Simulation summary

a-InGaZnO (In:Ga:Zn = 1:2:1), Ga atom (bonded to 4 O; 3.37 Å from the defect) at interstitial H (charge +1; as a hydroxyl; nearest metals Zn at 2.4 Å, In at 2.6 Å, In at 2.6 Å, Ga at 2.9 Å and Ga at 3.0 Å); LAK on r²SCAN geometries (remark: such values missed their lab check; a learned potential made the glass; the sign means little, as η is near 1); quadrupole coupling C_Q of ⁷¹Ga 12.8 MHz